formula, space group, theory, calculated excess of the least direct gap over the band gap by DD-RSH-CAM [eV]
orthorhombic BaSi2, -, DD-RSH-CAM with spin-orbit coupling, 0.12
MoMg3N4, P-6m2, DD-RSH-CAM with spin-orbit coupling, 1.19
NaInS2, R-3m, DD-RSH-CAM with spin-orbit coupling, 0.23
CsMgB3F12, R-3, DD-RSH-CAM with spin-orbit coupling, 0.01